Crystal	Case	Theory	Remark	Result
amorphous InGaZnO_x (In/Ga/Zn molar ratio 1/1/4)	O atom (bonded to 1 In and 3 Zn; 2.76 Å from the defect) at interstitial H (charge -1; as H on metal; nearest metals Zn at 1.6 Å, Zn at 1.8 Å, In at 2.9 Å, Zn at 3.0 Å and In at 3.3 Å)	LAK on r2SCAN geometries	such values missed their lab check; a learned potential made the glass; usually not the lowest form at this charge	¹⁷O C_Q -2.21 MHz
amorphous InGaZnO4 of low density (5.53 g/cm³)	O atom (bonded to 1 In, 1 Ga and 2 Zn; 2.61 Å from the defect) at an O vacancy (charge +2; the missing O was bonded to 1 In and 2 Ga; nearest metals In at 2.3 Å, Ga at 2.5 Å, Zn at 2.9 Å, Ga at 3.1 Å and Ga at 3.5 Å)	r2SCAN	such values missed their lab check; a learned potential made the glass	¹⁷O C_Q 1.74 MHz; quadrupolar asymmetry parameter ηQ 0.80
amorphous InGaZnO_x (In/Ga/Zn molar ratio 1/1/2)	O atom (bonded to 1 In, 1 Ga and 1 Zn; 2.77 Å from the defect) at an O vacancy (charge 0; the missing O was bonded to 2 Ga and 1 Zn; nearest metals Ga at 1.4 Å, Ga at 1.4 Å, Zn at 2.1 Å, In at 3.1 Å and Zn at 3.2 Å)	HSE06 on r2SCAN geometries	such values missed their lab check; a learned potential made the glass	¹⁷O C_Q 5.42 MHz
amorphous Ga-Zn oxide (Ga:Zn = 5:1)	O atom (bonded to 3 Ga; 2.34 Å from the defect) at interstitial H (charge -1; as a hydroxyl; nearest metals Ga at 2.3 Å, Ga at 2.4 Å, Ga at 2.4 Å, Ga at 2.9 Å and Ga at 3.0 Å)	r2SCAN	such values missed their lab check; a learned potential made the glass; metals trap two of the electrons, and in HSE06 such forms are almost never as stable as charge +1	¹⁷O C_Q 5.64 MHz; quadrupolar asymmetry parameter ηQ 0.47
amorphous Ga2O3	O atom (bonded to 4 Ga; 2.89 Å from the defect) at an O vacancy holding two H (charge 0; as two H on metals; the missing O was bonded to 3 Ga; nearest metals Ga at 1.6 Å, Ga at 1.8 Å, Ga at 2.7 Å, Ga at 2.8 Å and Ga at 3.4 Å)	LAK on r2SCAN geometries	such values missed their lab check; a learned potential made the glass	¹⁷O C_Q -1.54 MHz
indium zinc oxide (amorphous, 2 In per 1 Zn)	O atom (bonded to 3 In; 3.17 Å from the defect) at an O vacancy (charge 0; the missing O was bonded to 3 In; nearest metals In at 1.6 Å, In at 2.0 Å, In at 2.3 Å, In at 3.6 Å and In at 3.6 Å)	HSE06 on r2SCAN geometries	such values missed their lab check; a learned potential made the glass; it may ionize in a larger cell	¹⁷O C_Q -3.99 MHz
amorphous InGaZnO_x (In/Ga/Zn molar ratio 2/1/1)	O atom (bonded to 2 In and 2 Zn; 3.74 Å from the defect) at an O vacancy (charge 0; the missing O was bonded to 3 In; nearest metals In at 1.7 Å, In at 1.9 Å, In at 2.3 Å, In at 3.1 Å and Ga at 3.3 Å)	r2SCAN	such values missed their lab check; a learned potential made the glass	¹⁷O C_Q 0.91 MHz; quadrupolar asymmetry parameter ηQ 0.65
indium zinc oxide (amorphous, 1 In per 2 Zn)	O atom (bonded to 1 In and 3 Zn; 2.77 Å from the defect) at an O vacancy holding two H (charge 0; as two H on metals; the missing O was bonded to 2 In and 2 Zn; nearest metals Zn at 1.9 Å, In at 2.1 Å, In at 2.2 Å, Zn at 3.0 Å and Zn at 3.3 Å)	LAK on r2SCAN geometries	such values missed their lab check; a learned potential made the glass	¹⁷O C_Q 2.20 MHz
amorphous InGaZnO_x (In/Ga/Zn molar ratio 2/1/2)	O atom (bonded to 3 In and 1 Ga; to 1 In, 1 Ga and 1 Zn without the defect; 2.53 Å from the defect) at an O vacancy holding two H (charge 0; as two H on metals; the missing O was bonded to 2 In, 1 Ga and 1 Zn; nearest metals Zn at 1.9 Å, In at 2.2 Å, Ga at 2.3 Å, In at 2.6 Å and Zn at 3.1 Å)	HSE06 on r2SCAN geometries	such values missed their lab check; a learned potential made the glass; includes a lasting rearrangement of the glass	¹⁷O C_Q -3.11 MHz
amorphous In-Ga oxide (In:Ga = 1:2)	O atom (bonded to 2 In and 2 Ga; 2.79 Å from the defect) at interstitial H (charge -1; as H on metal; nearest metals In at 1.8 Å, In at 2.0 Å, Ga at 2.8 Å, In at 3.0 Å and In at 3.6 Å)	r2SCAN	such values missed their lab check; a learned potential made the glass; usually not the lowest form at this charge; includes a lasting rearrangement of the glass	¹⁷O C_Q 3.02 MHz; quadrupolar asymmetry parameter ηQ 0.83
indium gallium oxide (amorphous, 2 In per 1 Ga)	O atom (bonded to 2 In and 2 Ga; 3.39 Å from the defect) at an O vacancy (charge 0; the missing O was bonded to 2 In and 1 Ga; nearest metals In at 1.5 Å, In at 1.8 Å, Ga at 1.9 Å, Ga at 3.5 Å and In at 3.6 Å)	HSE06 on r2SCAN geometries	such values missed their lab check; a learned potential made the glass; the sign means little, as η is near 1	¹⁷O C_Q -3.09 MHz
amorphous InGaZnO_x (In/Ga/Zn molar ratio 4/2/3)	O atom (bonded to 3 In and 1 Ga; 3.34 Å from the defect) at an O vacancy holding one H (charge +1; as H on metal; the missing O was bonded to 3 In and 1 Zn; nearest metals In at 2.1 Å, In at 2.3 Å, Zn at 2.4 Å, In at 2.7 Å and Zn at 3.1 Å)	r2SCAN	such values missed their lab check; a learned potential made the glass	¹⁷O C_Q 3.30 MHz; quadrupolar asymmetry parameter ηQ 0.57